Calculated properties

Compound & Space group & Case & Functional & Remark & E$_{b}$ (energy cost of separating the pair) for Nb$_{Sn}^{+}$ + v$_{Sn}^{4-}$ -> (Nb$_{Sn}$–v$_{Sn}$)$^{3-}$ [eV] \\
\hline
rutile SnO$_{2}$ & P4$_{2}$/mnm & complex formed by Nb at the Sn position and a missing Sn atom & PBE0 & Nb_Sn–v_Sn can rearrange into a lower defect; v_Sn(-4) may not be converged; v_Sn can rearrange into a lower defect & 3.21 \\